Calculated properties

## CdCl2-type CdBr2
HSEsol results
calculated band gap E_g: 3.89 eV
measured: band gap 4.5 eV